## MgGaAs (C2), (001) surface, 15.0 Å film
r²SCAN+D3(BJ)-ATM results
remark: doubtful: the cell's symmetry or starting geometry may have kept it from a lower structure
E$_{vac}$ − E$_{CBM}$: 3.0 eV

## ScBiO$_3$ (P2$_1$/c), (001) slab, t$_{film}$ = 7.5 Å
r²SCAN results
E$_{vac}$ − E$_{CBM}$: 2.3 eV

## Bi2Sb4SeTe8 (C2/m), sheet, 2 layers
SG4 results
E$_{vac}$ − E$_{CBM}$: 4.4 eV

## AgCd$_2$GaS$_4$ (I$\bar{4}$2m), (100) slab, t$_{film}$ = 5.7 Å
HSE06 results
E$_{vac}$ − E$_{CBM}$: 4.3 eV

## Na$_2$AuCoO$_4$ (Amm2), (010) slab, t$_{film}$ = 5.4 Å
r²SCAN results
remark: not the ground state
E$_{vac}$ − E$_{CBM}$: 4.1 eV

## Ca$_2$CdI$_6$ (C2/m), freestanding sheet, 3 layers thick
LDA results
E$_{vac}$ − E$_{CBM}$: 4.3 eV

## InSbSe$_3$ (Cmc2$_1$), freestanding sheet, 2 layers thick
TM results
E$_{vac}$ − E$_{CBM}$: 4.6 eV

## AcLaS4 (Cm), (010) surface, 7.7 Å film
GGA-PBEsol results
E$_{vac}$ − E$_{CBM}$: 2.9 eV